First-principles data

| crystal | space group | theory | volume per atom [A^3/atom] |
|---|---|---|---|
| Ca16TiGe15N32 | No. 82 | r2SCANh | 13 |